First-principles data

At the rev-vdW-DF2 level, the reaction Al(N(CH3)2)F2* → AlF2* + N(CH3)2* on Al/Rh-terminated RhAl(110) shows a Al-N distance in the transition state (breaking bond) of 2.86 Å, a magnitude of the transition state's imaginary frequency (rigid slab) of 173 cm-1, a net Bader charge on the adsorbate in the transition state of -0.32 e and a zero-point correction to the forward barrier of -0.05 eV.